Calculated properties

compound; space group; theory; magnetic moment [Bohr magnetons per atom]
FeSc3C4; Immm, no. 71; r²SCAN; 0.06
Nb2ScO6; P21/c, no. 14; r²SCAN; 0.10